Simulation summary

## extra Zn atom in PSG with P:Si = 1:8, mean over cells' lowest sites
PBEsol on r2SCAN geometries results
remark: not checked against measurements; the glass is a bond-switching model
transition level ε(2+/0) measured from the VBM: 2.15 eV

## monoclinic gallia, C interstitial, net spin 0 μB at charge +2 and 1 μB at charge +1
DD-r2SCAN results
remark: one charge is never the lowest (negative U)
transition level ε(2+/+) measured from the VBM: 4.40 eV
transition level ε(2+/+) measured down from the CBM: 1.14 eV

## wurtzite AlN (space group P63mc), interstitial Ar
DFT-HSE06 results
remark: the carriers may be the host's own; a lower state may be missing; not converged with the cell's size; the host's gap may be too narrow; this method missed its lab check
transition level ε(2+/+) measured from the VBM: 1.32 eV
transition level ε(2+/+) measured down from the CBM: 4.28 eV
transition level ε(+/0) measured from the VBM: 1.64 eV
transition level ε(+/0) measured down from the CBM: 3.95 eV

## MgO (space group Fm-3m), Sb on Mg's site
r2SCAN with HSE06 band edges results
remark: an unsure finite-size correction; the host's gap may be too narrow
transition level ε(3+/+) measured from the VBM: 3.04 eV
transition level ε(3+/+) measured down from the CBM: 3.50 eV

## O-site N dopant in low-density a-InGaZnO4 (5.24 g/cc), at an O site originally bonded to Ga at 1.80 Å, Ga at 1.87 Å, Zn at 1.95 Å
DFT-HSE06 results
remark: a learned potential made the glass; not checked against measurements, and a related check on crystals missed; one site in one model
transition level ε(+/−) measured from the VBM: 1.36 eV

## Se_W defect in freestanding single-layer 2H-WSe2 at +4% biaxial strain
dielectric-dependent range-separated hybrid r2SCAN results
remark: such values missed their lab check
transition level ε(+/0) measured from the VBM: 0.33 eV
transition level ε(+/0) measured down from the CBM: 1.62 eV
absolute (+1/0) transition level (vacuum level = 0): -5.51 eV
transition level ε(0/−) measured from the VBM: 1.55 eV
transition level ε(0/−) measured down from the CBM: 0.40 eV
absolute (0/-1) transition level (vacuum level = 0): -4.29 eV

## rutile magnesium difluoride (space group P42/mnm), substitutional Li impurity at the Mg site
r2SCAN with HSE06 band edges + a polaron self-interaction correction results
remark: the host's gap may be too narrow; this method missed its lab check
transition level ε(0/−) measured from the VBM: 2.89 eV
transition level ε(0/−) measured down from the CBM: 6.58 eV

## Cu atom dissolved interstitially in amorphous La2O3, mean over cells' lowest sites
HSE06 on r2SCAN geometries results
remark: not checked against measurements; a learned potential made the glass
transition level ε(2+/+) measured from the VBM: 1.13 eV

## N on O's site in amorphous In-Ga oxide (In:Ga = 1:2), at an O site originally bonded to Ga at 1.85 Å, In at 2.12 Å, In at 2.19 Å, Ga at 2.21 Å
DFT-r2SCAN results
remark: a learned potential made the glass; not checked against measurements, and a related check on crystals missed; one site in one model
transition level ε(+/−) measured from the VBM: 0.62 eV

## substitutional defect Na_Mo in an unsupported 2H-MoS2 sheet one monolayer thick
rev-vdW-DF2 results
remark: such values missed their lab check
transition level ε(+/0) measured from the VBM: 0.06 eV
transition level ε(+/0) measured down from the CBM: 1.67 eV
absolute (+1/0) transition level (vacuum level = 0): -6.10 eV
transition level ε(0/−) measured from the VBM: 0.93 eV
transition level ε(0/−) measured down from the CBM: 0.80 eV
absolute (0/-1) transition level (vacuum level = 0): -5.23 eV

## vacant Hf site in free-standing monolayer 1T-HfS2
rev-vdW-DF2 results
remark: such values missed their lab check
transition level ε(0/2−) measured from the VBM: 1.00 eV
transition level ε(0/2−) measured down from the CBM: 0.22 eV
absolute (0/-2) transition level (vacuum level = 0): -5.52 eV

## N on O's site in amorphous In-Ga-Zn oxide (In:Ga:Zn = 4:1:1), at an O site originally bonded to In at 2.12 Å, In at 2.15 Å, In at 2.17 Å, In at 2.20 Å
DFT-HSE06 results
remark: a learned potential made the glass; not checked against measurements, and a related check on crystals missed; one site in one model
transition level ε(+/−) measured from the VBM: 1.48 eV